At the LDA level, the (100) RbLiSe surface (space group P4/nmm) (11.4 Å thin film) shows an E_vac − E_CBM of 2.27 eV.
At the LDA level, the (100) SrCaMgAsSb surface (space group Cmc21) (9.0 Å thin film) shows an E_vac − E_CBM of 2.85 eV.
According to optB86b-vdW, the (11-20) surface of SrPtPoO6 (space group P312) (10.8 Å film) has an E_vac − E_CBM of 5.58 eV.
According to r²SCAN, the (11-20) ordered Mg0.25Zn0.75Te surface (space group P3m1) (4.3 Å thin film) has an E_vac − E_CBM of 2.70 eV.
At the optPBE-vdW level, the (010) Ba2Bi2O2Te3 surface (space group C2/m) (4.3 Å thin film) shows an E_vac − E_CBM of 3.17 eV.
According to rMS-RPBEl, the (010) surface of HgSnS (space group P21/m) (11.9 Å film) has an E_vac − E_CBM of 3.98 eV.
According to r²SCAN, the (010) SrHOBr surface (space group C2/m) (4.2 Å thin film) has an E_vac − E_CBM of 1.44 eV.
According to r²SCAN, the (100) ordered Sc0.5In0.5N surface (space group Pmma) (11.3 Å thin film) has an E_vac − E_CBM of 3.80 eV.
According to LDA, the (110) ordered Sr0.5Ca0.5O surface (space group P4/mmm) (12.4 Å thin film) has an E_vac − E_CBM of 0.37 eV.
According to r²SCAN, the (100) CuNiO2 surface (space group C2/m) (4.8 Å thin film) (remark: doubtful) has an E_vac − E_CBM of 4.53 eV.
According to HSE06, the (010) Cs2GeSeTe surface (space group P21/m) (6.6 Å thin film) has an E_vac − E_CBM of 1.68 eV.
At the TASK level, a free-standing 2D crystal of tellurium disulfide (TeS2) (space group C2) (4 monolayers) shows an E_vac − E_CBM of 3.39 eV.
At the HISS level, the (001) GeSi2O6 surface (space group C2/c) (9.0 Å thin film) shows an E_vac − E_CBM of 5.06 eV.
At the rVV10 level, a sheet of HfTeSe4 (space group P2/m) (2 layers) shows an E_vac − E_CBM of 4.82 eV.
At the N12-SX level, the (11-20) BaBi2O6 surface (space group P-31m) (11.2 Å thin film) shows an E_vac − E_CBM of 5.26 eV.
According to HISS, the (001) Ca2PN3 surface (space group Cmce) (16.8 Å thin film) has an E_vac − E_CBM of 1.16 eV.
At the GGA-PBEsol level, the (001) surface of SrPtH4 (space group Immm) (3.5 Å film) shows an E_vac − E_CBM of 4.18 eV.
At the HSE06 level, the (11-20) RbGeO6I surface (space group P312) (7.6 Å thin film) shows an E_vac − E_CBM of 4.57 eV.
According to HSE12+SOC, the (010) Pb3SnSSe3 surface (space group Cm) (8.5 Å thin film) has an E_vac − E_CBM of 3.54 eV.
At the HISS level, the (11-20) Na4CdAs2 surface (space group R-3m) (7.7 Å thin film) shows an E_vac − E_CBM of 3.09 eV.
According to r²SCAN, the (010) orthorhombic gadolinium fluoride surface (7.0 Å thin film) has an E_vac − E_CBM of 3.23 eV.
According to GGA-PBEsol, the (010) RbLiCdS2 surface (space group C2/m) (8.4 Å thin film) has an E_vac − E_CBM of 2.72 eV.
At the r2SCAN+SOC level, the (100) surface of Na5GaGe2 (space group P21/m) (11.1 Å film) shows an E_vac − E_CBM of 2.39 eV.
At the r²SCAN level, the (110) ordered Mg0.5Cd0.5S0.5Se0.5 surface (space group P4/mmm) (16.3 Å thin film) shows an E_vac − E_CBM of 4.66 eV.
At the LDA level, the (001) monoclinic sodium antimony disulfide surface (11.3 Å thin film) shows an E_vac − E_CBM of 4.22 eV.
According to r²SCAN, the (100) surface of PtSnSe (space group Pca21) (6.3 Å film) has an E_vac − E_CBM of 4.36 eV.
According to LDA, a thin film exposing the (010) face of Al2Si2O7 (approximately 12 Å thick, indexed in the ordered unit cell, with In on the outermost Al sites) has an E_vac − E_CBM of 3.78 eV.
According to r2SCAN+D3(BJ), the (100) ordered In0.4Al0.6N surface (space group C2) (3.6 Å thin film) has an E_vac − E_CBM of 4.38 eV.
According to MS-B86bl, the (110) CsKSiH6 surface (space group F-43m) (8.6 Å thin film) has an E_vac − E_CBM of 1.54 eV.
At the GGA-PBEsol level, the (010) ordered Cd0.4Zn0.6Se0.4Te0.6 surface (space group Cm) (8.6 Å thin film) shows an E_vac − E_CBM of 3.82 eV.
At the rev-vdW-DF2 level, a thin film exposing the (11-20) face of SrAlSiH (roughly 8 Å in thickness, outermost H sites occupied by F) shows an E_vac − E_CBM of 3.47 eV.
According to MVS, a free-standing 2D crystal of MoSSe (space group Pnnm) (3 monolayers) has an E_vac − E_CBM of 4.25 eV.